| Compound | Space group | System | Functional | Remark | Result |
|---|---|---|---|---|---|
| AuCuBr2 | P3m1 | on the lattice of AuCuCl2 | DFT-PBE | - | mean distance to the nearest neighbour 2.356 Å; mean distance from the Br site to its first shell of neighbours 2.381 Å |
| calcium hafnium ruthenium germanide (CaHfRu4Ge4) | C2/m | +1.2% shear strain between [001] and [010] | DFT-PBE | - | mean distance to the nearest neighbour 2.550 Å; shortest distance from Hf to its first shell of neighbours 3.151 Å; longest distance from Hf to its first shell of neighbours 3.591 Å |
| intermetallic Ga3Ni2 | P-3m1 | on the lattice of Al3Ni2 | DFT-PBE | - | mean distance to the nearest neighbour 2.438 Å; mean distance from the Ga site to its first shell of neighbours 2.630 Å |
| intermetallic Ag5CuSn2 | Pmm2 | +1% uniaxial strain along [010], other dimensions held | DFT-r2SCAN | - | mean distance to the nearest neighbour 2.901 Å; shortest distance from Sn to its first shell of neighbours 2.879 Å; longest distance from Sn to its first shell of neighbours 3.068 Å |
| Ge2Sb2Te5 | P-1 | - | DFT-PBEsol | doubtful: the cells may differ in a second way, such as a distortion that only some of them made, so their differences needn't come from the stated change | mean distance to the nearest neighbour 2.881 Å |
| Ga2PSb | P-4m2 | on the lattice of Ga2PAs | DFT-PBE | - | mean distance to the nearest neighbour 2.414 Å; mean distance from the Sb site to its 4 nearest neighbours 2.531 Å |
| MoNb2ReS7Se | - | two-dimensional (2D) nanosheet, +1.5% biaxial strain in its plane | DFT-PBEsol | - | mean distance to the nearest neighbour 2.420 Å; height between the outermost atoms 3.290 Å; shortest distance from Re to its first shell of neighbours 2.360 Å; longest distance from Re to its first shell of neighbours 2.489 Å |
| hafnium zirconium titanium selenide (HfZrTi2Se8) | C222 | -2.25% biaxial strain in the (010) plane, other dimensions held | DFT-r2SCAN | - | mean distance to the nearest neighbour 2.544 Å; shortest distance from Ti to its first shell of neighbours 2.535 Å; longest distance from Ti to its first shell of neighbours 2.551 Å |
| Ge2SSnTe2 | Cm | +2% uniaxial strain along [010], other dimensions held | DFT-PBE | - | mean distance to the nearest neighbour 2.727 Å; shortest distance from Sn to its first shell of neighbours 2.777 Å; longest distance from Sn to its first shell of neighbours 3.397 Å |
| Al4As2PSb | Amm2 | on the lattice of Ga4PAs2Sb | DFT-PBEsol | - | mean distance to the nearest neighbour 2.435 Å; mean distance from the Al site to its 4 nearest neighbours 2.482 Å |
| lead sulfide (PbS) | Pnma | on the lattice of SnS | rVV10 | - | mean distance to the nearest neighbour 2.880 Å; mean distance from the Pb site to its 3 nearest neighbours 2.921 Å |
| Pt3Al7 | Im-3m | on the lattice of Pt3Ga7 | DFT (LDA) | - | mean distance to the nearest neighbour 2.542 Å; mean distance from the Al site to its first shell of neighbours 2.641 Å |